[HSE06] Al2O3 (space group R-3c), Ga migration by the interstitial mechanism, corundum, charge +3: migration barrier for 3D percolation = 2.67 eV
[r2SCAN with HSE06 band edges] Sr₂Zn₂O₂SeS (space group P3m1), La_Sr, 1a site (0, 0, 0), most favorable growth conditions for the defect: formation energy with the Fermi level at midgap = -0.28 eV